Calculated properties

amorphous InZnO_x (In/Zn = 5/1), O atom (bonded to 3 In and 1 Zn at 1.93 to 2.31 Å), undefected host, quenched structure no. 7; r²SCAN (remark: such values missed their lab check; a learned potential made the glass); electric quadrupole coupling constant C_Q of the O-17 nucleus 1.29 MHz; quadrupole asymmetry parameter η 0.86
bare Ru(10-10), ordered monolayer of the carboxylic acid C9H18O2 (R-COOH → RCOO* + ½ H2, R = octyl); rev-vdW-DF2 (remark: not checked against measurements; a small difference, which magnifies errors); ΔE per added molecule (3.49 → 4.36 molecules/nm², ΔE < 0 favorable) -2.7 eV